MgCdS2 [I-42d, #122] by PBEsol -> bulk modulus B0 59 GPa
BaAlSi [P-6m2] by PET-MAD-S 1.6 (machine-learned potential) -> bulk modulus B0 56 GPa
AuPt [P4/mmm, #123] by CHGNet 0.3.0 (machine-learned potential) -> bulk modulus B0 207 GPa
ScInN2 [P4/mmm] by PBE -> bulk modulus B0 178 GPa
Pb2GeSn [R3m, #160] by PBE -> bulk modulus B0 33 GPa
GaSb [P6_3/mmc, #194] by PET-OMAD-S (machine-learned potential) -> bulk modulus B0 63 GPa [experiment: GaSb (F-43m): bulk modulus 56.43 GPa]
RuNi2Al6 [P-3m1, #164] by PET-OMat-S (machine-learned potential) -> bulk modulus B0 113 GPa
CuNb2MoCo8 [P-4m2] by MACE-MPA-0 (machine-learned potential) -> bulk modulus B0 205 GPa
CsLaBi2O7 [P4/mmm, #123] by SevenNet-l3i5 (machine-learned potential) -> bulk modulus B0 58 GPa
MgSnCSe [R3m] by MACE-MPA-0 (machine-learned potential) -> bulk modulus B0 54 GPa
TiMoN2 [P3m1, #156] by PET-OMat-S (machine-learned potential) -> bulk modulus B0 296 GPa
ScTaMn4 [P-6m2, #187] by PET-OMat-S (machine-learned potential) -> bulk modulus B0 168 GPa
KLaZr2O6 [Pmm2] by MACE-MPA-0 (machine-learned potential) -> bulk modulus B0 131 GPa
K4LiAlF8 [C2/m, #12] by PET-MAD-S 1.6 (machine-learned potential) -> bulk modulus B0 41 GPa
Li6LaYP4 [P2/m, #10] by SevenNet-0+D3(BJ) (machine-learned potential) -> bulk modulus B0 66 GPa
InGa2As3 [P63mc] by SevenNet-l3i5 (machine-learned potential) -> bulk modulus B0 52 GPa